Computed values

Al₂CdSeS₃ (space group P1)
functional: r2SCAN
square root of the per-axis mean-square displacement (MSD) of Cd at 298 K: 0.122 Å
square root of the per-axis mean-square displacement (MSD) of Al at 298 K: 0.100 Å
square root of the per-axis mean-square displacement (MSD) of Se at 298 K: 0.104 Å
square root of the per-axis mean-square displacement (MSD) of S at 298 K: 0.106 Å

Sr2P7Br (space group P213)
functional: r2SCAN
square root of the per-axis mean-square displacement (MSD) of Sr at 298 K: 0.184 Å
square root of the per-axis mean-square displacement (MSD) of P at 298 K: 0.129 Å
square root of the per-axis mean-square displacement (MSD) of Br at 298 K: 0.214 Å

rhombohedral BiI3 (space group R-3)
functional: r2SCAN+rVV10
square root of the per-axis mean-square displacement (MSD) of Bi at 298 K: 0.147 Å
square root of the per-axis mean-square displacement (MSD) of I at 298 K: 0.165 Å

AsP₃ (space group Pm)
functional: r2SCAN+rVV10
square root of the per-axis mean-square displacement (MSD) of As at 298 K: 0.086 Å
square root of the per-axis mean-square displacement (MSD) of P at 298 K: 0.093 Å

AlAg₂BSe₄ (space group I4̄)
functional: r2SCAN
square root of the per-axis mean-square displacement (MSD) of Ag at 298 K: 0.168 Å
square root of the per-axis mean-square displacement (MSD) of Al at 298 K: 0.103 Å
square root of the per-axis mean-square displacement (MSD) of B at 298 K: 0.101 Å
square root of the per-axis mean-square displacement (MSD) of Se at 298 K: 0.111 Å

SnAu₂BaSe₄ (space group I222)
functional: r2SCAN+rVV10
square root of the per-axis mean-square displacement (MSD) of Ba at 298 K: 0.153 Å
square root of the per-axis mean-square displacement (MSD) of Au at 298 K: 0.146 Å
square root of the per-axis mean-square displacement (MSD) of Sn at 298 K: 0.125 Å
square root of the per-axis mean-square displacement (MSD) of Se at 298 K: 0.137 Å

SrAg2TiS4 (space group I222)
functional: r2SCAN
square root of the per-axis mean-square displacement (MSD) of Ag at 298 K: 0.176 Å
square root of the per-axis mean-square displacement (MSD) of Sr at 298 K: 0.140 Å
square root of the per-axis mean-square displacement (MSD) of Ti at 298 K: 0.112 Å
square root of the per-axis mean-square displacement (MSD) of S at 298 K: 0.133 Å

In₂ZnSe₃S (space group P1)
functional: r2SCAN+rVV10
square root of the per-axis mean-square displacement (MSD) of Zn at 298 K: 0.121 Å
square root of the per-axis mean-square displacement (MSD) of In at 298 K: 0.115 Å
square root of the per-axis mean-square displacement (MSD) of Se at 298 K: 0.111 Å
square root of the per-axis mean-square displacement (MSD) of S at 298 K: 0.113 Å

Ga₂BaGeS₆ (space group P1)
functional: r2SCAN
square root of the per-axis mean-square displacement (MSD) of Ba at 298 K: 0.151 Å
square root of the per-axis mean-square displacement (MSD) of Ga at 298 K: 0.102 Å
square root of the per-axis mean-square displacement (MSD) of Ge at 298 K: 0.097 Å
square root of the per-axis mean-square displacement (MSD) of S at 298 K: 0.110 Å

ordered AgBSe₁.₅S₀.₅ (space group C2)
functional: r2SCAN
square root of the per-axis mean-square displacement (MSD) of Ag at 298 K: 0.148 Å
square root of the per-axis mean-square displacement (MSD) of B at 298 K: 0.093 Å
square root of the per-axis mean-square displacement (MSD) of Se at 298 K: 0.099 Å
square root of the per-axis mean-square displacement (MSD) of S at 298 K: 0.094 Å

SbO2F (space group Cc)
functional: r2SCAN
square root of the per-axis mean-square displacement (MSD) of Sb at 298 K: 0.059 Å
square root of the per-axis mean-square displacement (MSD) of O at 298 K: 0.085 Å
square root of the per-axis mean-square displacement (MSD) of F at 298 K: 0.090 Å

RuSi₄P₄ (space group P1)
functional: r2SCAN
square root of the per-axis mean-square displacement (MSD) of Ru at 298 K: 0.052 Å
square root of the per-axis mean-square displacement (MSD) of Si at 298 K: 0.067 Å
square root of the per-axis mean-square displacement (MSD) of P at 298 K: 0.064 Å

ordered Mg₀.₅Cd₀.₅Te₀.₇₅Se₀.₂₅ (space group C2)
functional: r2SCAN+rVV10
square root of the per-axis mean-square displacement (MSD) of Mg at 298 K: 0.140 Å
square root of the per-axis mean-square displacement (MSD) of Cd at 298 K: 0.151 Å
square root of the per-axis mean-square displacement (MSD) of Te at 298 K: 0.131 Å
square root of the per-axis mean-square displacement (MSD) of Se at 298 K: 0.127 Å

Tl3SbS3 (space group R3m)
functional: r2SCAN+rVV10
square root of the per-axis mean-square displacement (MSD) of Tl at 298 K: 0.177 Å
square root of the per-axis mean-square displacement (MSD) of Sb at 298 K: 0.127 Å
square root of the per-axis mean-square displacement (MSD) of S at 298 K: 0.156 Å

AlBa₂SbSe₅ (space group Cmc2₁)
functional: r2SCAN+rVV10
square root of the per-axis mean-square displacement (MSD) of Ba at 298 K: 0.113 Å
square root of the per-axis mean-square displacement (MSD) of Al at 298 K: 0.105 Å
square root of the per-axis mean-square displacement (MSD) of Sb at 298 K: 0.130 Å
square root of the per-axis mean-square displacement (MSD) of Se at 298 K: 0.114 Å

RuCoF₆ (space group R3̄)
functional: r2SCAN+U
square root of the per-axis mean-square displacement (MSD) of Co at 298 K: 0.092 Å
square root of the per-axis mean-square displacement (MSD) of Ru at 298 K: 0.082 Å
square root of the per-axis mean-square displacement (MSD) of F at 298 K: 0.116 Å

Zn₂MoO₇Te (space group P2₁)
functional: r2SCAN
square root of the per-axis mean-square displacement (MSD) of Zn at 298 K: 0.099 Å
square root of the per-axis mean-square displacement (MSD) of Mo at 298 K: 0.093 Å
square root of the per-axis mean-square displacement (MSD) of Te at 298 K: 0.090 Å
square root of the per-axis mean-square displacement (MSD) of O at 298 K: 0.121 Å

MnZnTeSe (space group R3m)
functional: r2SCAN+rVV10
square root of the per-axis mean-square displacement (MSD) of Zn at 298 K: 0.131 Å
square root of the per-axis mean-square displacement (MSD) of Mn at 298 K: 0.130 Å
square root of the per-axis mean-square displacement (MSD) of Te at 298 K: 0.116 Å
square root of the per-axis mean-square displacement (MSD) of Se at 298 K: 0.121 Å

InScMnF₆ (space group P312)
functional: r2SCAN+U
square root of the per-axis mean-square displacement (MSD) of Mn at 298 K: 0.152 Å
square root of the per-axis mean-square displacement (MSD) of Sc at 298 K: 0.142 Å
square root of the per-axis mean-square displacement (MSD) of In at 298 K: 0.199 Å
square root of the per-axis mean-square displacement (MSD) of F at 298 K: 0.187 Å

NaSr3Be3(BO3)3F4 (space group R3m)
functional: r2SCAN
square root of the per-axis mean-square displacement (MSD) of Na at 298 K: 0.140 Å
square root of the per-axis mean-square displacement (MSD) of Sr at 298 K: 0.096 Å
square root of the per-axis mean-square displacement (MSD) of Be at 298 K: 0.087 Å
square root of the per-axis mean-square displacement (MSD) of B at 298 K: 0.087 Å
square root of the per-axis mean-square displacement (MSD) of O at 298 K: 0.107 Å
square root of the per-axis mean-square displacement (MSD) of F at 298 K: 0.105 Å

Pb2HgO2Cl2 (space group C2/m)
functional: r2SCAN+rVV10
square root of the per-axis mean-square displacement (MSD) of Pb at 298 K: 0.122 Å
square root of the per-axis mean-square displacement (MSD) of Hg at 298 K: 0.122 Å
square root of the per-axis mean-square displacement (MSD) of O at 298 K: 0.113 Å
square root of the per-axis mean-square displacement (MSD) of Cl at 298 K: 0.153 Å

SnZnCu₂Te₂Se₂ (space group Fmm2)
functional: r2SCAN+rVV10
square root of the per-axis mean-square displacement (MSD) of Cu at 298 K: 0.133 Å
square root of the per-axis mean-square displacement (MSD) of Zn at 298 K: 0.122 Å
square root of the per-axis mean-square displacement (MSD) of Sn at 298 K: 0.104 Å
square root of the per-axis mean-square displacement (MSD) of Te at 298 K: 0.106 Å
square root of the per-axis mean-square displacement (MSD) of Se at 298 K: 0.105 Å

MgZn3S4 (space group Pm)
functional: r2SCAN
square root of the per-axis mean-square displacement (MSD) of Mg at 298 K: 0.106 Å
square root of the per-axis mean-square displacement (MSD) of Zn at 298 K: 0.105 Å
square root of the per-axis mean-square displacement (MSD) of S at 298 K: 0.093 Å

ordered CuIn₀.₅Al₀.₅SeS (space group P1)
functional: r2SCAN
square root of the per-axis mean-square displacement (MSD) of Cu at 298 K: 0.130 Å
square root of the per-axis mean-square displacement (MSD) of In at 298 K: 0.104 Å
square root of the per-axis mean-square displacement (MSD) of Al at 298 K: 0.096 Å
square root of the per-axis mean-square displacement (MSD) of Se at 298 K: 0.097 Å
square root of the per-axis mean-square displacement (MSD) of S at 298 K: 0.097 Å